First-principles data

DFT-r2SCAN predicts that an interstitial N2 molecule in amorphous In-Ga-Zn oxide (In:Ga:Zn = 2:2:1) (remark: a learned potential made the glass; not checked against measurements; a lower hop is often missed; one hop doesn't show how mobile it is; the sites that gave a value needn't be typical) has a standard deviation over sites beside voids of the lowest single-hop barrier (charge 0, N2 moves to another place) of 0.49 eV. DFT-HSE06 gives Zn on La's site in hexagonal La2O3 [P-3m1] (charge 0, spin 1/2, about Cs symmetry, nucleus: Zn with 4 O at 2.00 to 2.11 Å, part of the defect, 3.33 Å from the atom with the most spin) (remark: a lower, rearranged state exists) a quadrupole coupling eQVzz/h of ⁶⁷Zn of 24.0 MHz, a field-gradient asymmetry η of 0.16, a net spin on the atom (in its Voronoi cell) of -0.003 electrons, a net s spin on the atom (in its PAW sphere) of -0.001 electrons, a net p spin on the atom (in its PAW sphere) of -0.001 electrons and a net d spin on the atom (in its PAW sphere) of 0.001 electrons. r2SCAN+rVV10//rev-vdW-DF2 predicts that CH3OH on C6H6-precovered Mo(110) (1.7 C6H6/nm²) (slab area 1.75 × 10⁻¹⁴ cm² per cell) (remark: the same calculation in rev-vdW-DF2 missed its lab check on clean surfaces) has an adsorption energy (negative if bound) of -0.85 eV. PBEsol ΔSCF on HSE06 geometries predicts that an O atom (bonded to 3 Zr at 1.98 to 2.24 Å; 0.8 Å from the defect's centre; 1.5 Å into the amorphous ZrO2 from the interface) at an O vacancy (charge +2; 1.9 Å into the amorphous ZrO2 from the interface) in a stack of amorphous ZrO2 on an amorphous Al2O3 substrate (remark: atoms' shifts narrowly missed their lab check; one small model of the interface; includes a wider rearrangement of the stack; atoms move off their sites; the defect has rebonded away from its first site) has a core-level O 1s binding-energy shift (relative to the same atom without the defect) of 0.68 eV, an initial-state part of the O 1s shift (relative to the same atom without the defect) of 0.56 eV and a final-state (screening) part of the O 1s shift (relative to the same atom without the defect) of 0.12 eV. HSE06 on r2SCAN geometries gives a Zn atom (bonded to 4 O; 3.67 Å from the defect) at an O vacancy (charge 0; the missing O was bonded to 1 In, 1 Ga and 2 Zn; nearest metals Zn at 1.6 Å, Zn at 1.6 Å, In at 2.0 Å, Ga at 2.3 Å and Zn at 3.3 Å) in a-In–Ga–Zn–O with cation ratio In:Ga:Zn = 2:1:3 (remark: such values missed their lab check; a learned potential made the glass) a quadrupole coupling C_Q of ⁶⁷Zn of 20.4 MHz. DFT-r2SCAN predicts that an O atom (bonded to 4 Zn; 2.92 Å from the defect) (the higher in coupling of 2 such) at an O vacancy holding one H (charge +1; as H on metal; the missing O was bonded to 5 Zn; nearest metals Zn at 1.9 Å, Zn at 2.3 Å, Zn at 2.3 Å, Zn at 2.4 Å and Zn at 2.7 Å) in amorphous Ga-Zn oxide (Ga:Zn = 1:5) (remark: such values missed their lab check; a learned potential made the glass) has a quadrupole coupling C_Q of ¹⁷O of -2.99 MHz and a field-gradient asymmetry η of 0.78. r2SCAN+rVV10 gives a single C atom on freestanding 1L h-BN with one V_N defect (relaxed defect not equivalent on both faces, the upper face chosen by convention) (remark: barely checked against measurements) an energy relative to an adatom on the pristine sheet (at its deepest site) of -10.11 eV. PBEsol on r2SCAN+rVV10 geometries predicts that an m-ZrO2 (-111) slab in vacuum (P21/c, 6 cation layers) (2 H2O per side, doping 2 La_Zr and 1 V_O per 44 Å² cell, dopants in the top cation layer) (remark: the same calculation in r2SCAN+rVV10 missed its lab check; includes a lasting rearrangement of the host) has a segregation energy from the film's middle (negative if favorable) of -1.042 eV per La.